{"compound": "Al2NP", "space_group": "P3m1", "method": "PET-OMat-S (machine-learned potential)", "elastic modulus C44 [GPa]": 53.99}
{"compound": "Y4AgHg2In", "space_group": "R-3m", "method": "PET-OMat-S (machine-learned potential)", "elastic modulus C44 [GPa]": 19.80, "Voigt-Reuss-Hill Poisson ratio ν_VRH": 0.340, "speed of sound (longitudinal, polycrystalline) [km/s]": 3.313, "polycrystalline shear wave velocity [km/s]": 1.629, "Debye temperature (elastic) [K]": 184.6}
{"compound": "Ga3PAs2", "space_group": "P3m1", "system": "on the lattice of Al3PAs2", "method": "MACE-MPA-0 (machine-learned potential)", "elastic modulus C44 [GPa]": 34.64, "Voigt-Reuss-Hill Poisson ratio ν_VRH": 0.281, "speed of sound (longitudinal, polycrystalline) [km/s]": 5.144, "polycrystalline shear wave velocity [km/s]": 2.840, "Debye temperature (elastic) [K]": 334.1}
{"compound": "HgMg3S2Se2", "space_group": "P3m1", "method": "MACE-MPA-0 (machine-learned potential)", "elastic modulus C44 [GPa]": 15.17, "Voigt-Reuss-Hill Poisson ratio ν_VRH": 0.341, "speed of sound (longitudinal, polycrystalline) [km/s]": 4.293, "polycrystalline shear wave velocity [km/s]": 2.108, "Debye temperature (elastic) [K]": 237.3}
{"compound": "Hf4Zr3N7", "space_group": "R-3m", "method": "MACE-MPA-0 (machine-learned potential)", "elastic modulus C44 [GPa]": 149.4, "Voigt-Reuss-Hill Poisson ratio ν_VRH": 0.291, "speed of sound (longitudinal, polycrystalline) [km/s]": 6.347, "polycrystalline shear wave velocity [km/s]": 3.447, "Debye temperature (elastic) [K]": 501.3}
{"compound": "NiAg9", "space_group": "P-6m2", "method": "EAM (force field)", "elastic modulus C44 [GPa]": 24.58, "Voigt-Reuss-Hill Poisson ratio ν_VRH": 0.365, "speed of sound (longitudinal, polycrystalline) [km/s]": 3.835, "polycrystalline shear wave velocity [km/s]": 1.770, "Debye temperature (elastic) [K]": 232.3}
{"compound": "HfZrGe2O8", "space_group": "I-4m2", "method": "MACE-MPA-0 (machine-learned potential)", "elastic modulus C44 [GPa]": 76.90}
{"compound": "In2AlSb3", "space_group": "I-4m2", "method": "PET-OMat-S (machine-learned potential)", "elastic modulus C44 [GPa]": 27.60, "Voigt-Reuss-Hill Poisson ratio ν_VRH": 0.282, "theoretical Vickers hardness (Hv, empirical model) [GPa]": 3.063, "speed of sound (longitudinal, polycrystalline) [km/s]": 3.648, "polycrystalline shear wave velocity [km/s]": 2.010, "Debye temperature (elastic) [K]": 205.3}